amorphous In-Ga-Zn oxide (In:Ga:Zn = 2:1:3), O atom (bonded to 1 In, 1 Ga and 1 Zn at 1.85 to 2.05 Å), defect-free, quenched sample 5 by LAK on r2SCAN geometries (remark: such values missed their lab check; a learned potential made the glass) → ¹⁷O quadrupole coupling constant (C_Q) 4.51 MHz
MoSi2(112) surface reaction CO2* → CO* + O* (tetragonal structure, Si-terminated slab, 12.1 at./nm² of preadsorbed O), in-plane cell area 1.24 nm² by harmonic transition-state theory on r2SCAN+rVV10//rev-vdW-DF2 (remark: the same calculation in rev-vdW-DF2 missed its lab check on clean surfaces' barriers; the surface itself rearranges; the layer rearranges into a higher form than its reference, and a lower one may exist; the layer has a lower arrangement that the search missed; the barrier may be too high, as the path starts above the reactants' lowest state; may include a further rebuilding of the surface) → log10 k_fwd (s⁻¹) at 200 °C -0.1, log10 k_fwd (s⁻¹) at 300 °C 2.7, log10 k_fwd (s⁻¹) at 400 °C 4.7
cleavage of CH3OH* into CH2OH* and H* on the (10-15) face of ruthenium predosed with 1.2 chd per square nanometre, 1.69 nm² cell, chd: 1,3-cyclohexadiene by r2SCAN+rVV10//rev-vdW-DF2 (remark: the same calculation in rev-vdW-DF2 missed its lab check on clean surfaces' barriers; the clean surface's cell may differ in width) → coverage-induced shift of the transition-state energy from its clean-surface value, both relative to the gas phase 0.32 eV
solid Fe(phen)2(CNS)2, molecular crystal, space group Pbcn, 4 formula units per primitive cell by rev-vdW-DF2 (remark: this method missed its lab check on differences between like compounds; this functional's sublimation energies depend on the pseudopotentials) → energy of sublimation in the static-lattice approximation 264.1 kJ/mol, latent heat of sublimation at 298 K, estimated by subtracting 2RT from the static energy 259.1 kJ/mol, energy cost of breaking up the lattice into free molecules without geometry relaxation 277.2 kJ/mol, single-molecule energy change on optimisation in vacuo from the solid-state geometry -13.1 kJ/mol
clean (-111) face of ZrO2 in the monoclinic phase, C atom (in C2H6N; bonded to 3 H and N; C-N 1.43 Å) of reacted Zr(NMe2)4 (split into C6H18N3Zr (on O and Zr) and C2H6N (on Zr)), surface concentration Γ = 0.75 nm⁻² by r2SCAN ΔSCF on r2SCAN+rVV10 geometries (remark: not checked against measurements; other products may be lower) → C 1s core-level binding-energy shift relative to C bonded to 3 H and N in gaseous Zr(NMe2)4, averaged over 8 such atoms -0.54 eV, initial-state part of the C 1s shift (relative to C bonded to 3 H and N in gaseous Zr(NMe2)4, a mean over 8 such atoms) 0.80 eV, final-state contribution to the C 1s core-level binding-energy shift relative to C bonded to 3 H and N in gas-phase Zr(NMe2)4, averaged over 8 such atoms -1.34 eV
clean Rh(111), C atom (bonded to 3 H, and to 3 Rh of the surface) of intact adsorbed CH3, surface concentration Γ = 1.01 nm⁻² by r2SCAN on r2SCAN+rVV10 geometries → ground-state q_Bader(C) -0.41 e, Bader charge of C with the core hole (hole charge included) -1.15 e, ΔN_Bader of the adsorbate (core-hole state minus ground state, overestimates charge transfer) 0.71
AlN, titanium–calcium defect pair (Ti_{Al}–Ca_{Al}), charge +1, spin 1/2, about C1 symmetry, nucleus: Al with 4 N at 1.85 to 1.90 Å, 1.9 Å from the atom with the most spin, the lower in isotropic coupling's size of 2 such by DD-PBE0 on HSE06 geometries → ²⁷Al quadrupolar coupling constant 6.10 MHz, atomic spin population (Voronoi partitioning) -0.004 electrons
Ru2Al3 (I4/mmm), freestanding 0.65-nm-thick (110)-oriented thin film, 3 atomic layers thick, [1-10] transport direction, T = 300 K by r2SCAN meta-GGA (remark: not checked against measurements) → ballistic conductance divided by width (Gb/W) 5.55 G₀/nm, area-normalized ballistic conductance 0.659 ×10¹⁵ S/m², (G_bal/A)/(G_bal/A)_bulk 1.28, conductivity relative to bulk at the same constant relaxation time 0.917